PET-OMat-S (machine-learned potential) predicts that In8As3Sb5 (C222) (-1.6% uniaxial strain along [100]) has a strain energy E_s of 3.155 meV/atom and an axial stress under uniaxial loading (tensile positive) of -2.485 GPa.
MACE-MPA-0 (machine-learned potential) predicts that Nb₂Os intermetallic (P3̄m1) (remark: without LO-TO splitting) has a highest-frequency Γ mode without LO–TO splitting of 240 cm-1.